Simulation summary

crystal; case; method; remark; max. Ar depth relative to the highest host atom (positive below, negative above) [angstrom]; minimum over time of the distance from the projectile to the nearest Mo atom [angstrom]; minimum over time of the distance from the projectile to the nearest O atom [angstrom]; energy of the most energetic Mo recoil in the target [eV]; energy of the most energetic O recoil in the target [eV]
Mo(110), with half a layer of O in threefold hollows (2×1); one impact of a neutral 15 eV Ar atom, incident along the normal, aimed at a point 0.1 Å from the middle of the widest gap between the top atoms, on a line that passes 1.57 Å from Mo 0.1 Å below the top and 1.60 Å from Mo 0.1 Å below the top, slab at 0 K; r2SCAN molecular dynamics; one trajectory, not a mean; -0.72; 1.91; 2.63; 2.50; 0.19